- SrIn₄Ge₂ [No. 65]: r2SCAN meta-GGA width of the hyperbolic region 0.00 eV, average imaginary part of the interband relative permittivity (800–2500 nm) 58